Crystal & Symmetry & System & Method & Result \\
\hline
triclinic Hf$_2$S$_2$SeTe & P1, #1 & - & DFT (LDA) & density of states N(E) averaged over approximately E$_F$ ± 0.4 eV 0.177 states/eV per atom \\
monoclinic La$_4$B$_2$N$_5$ & C2/m, #12 & - & DFT-PBEsol & mean nearest-neighbor distance d$_{NN}$(N) 1.705 angstrom \\
trigonal BaMo$_2$O$_6$ & P-31m, #162 & - & vdW-DF-C09 & density of states N(E) averaged over approximately E$_F$ ± 0.4 eV 0.493 states/eV per atom; spin polarization near the Fermi level 39.64 %; largest atomic spin magnetic moment 0.734 μ_B \\
orthorhombic Ba$_2$SrS$_3$ & Immm, #71 & (100) surface, 11.0 Å thick & HSEsol+SOC & calculated E$_g$ 2.61 eV \\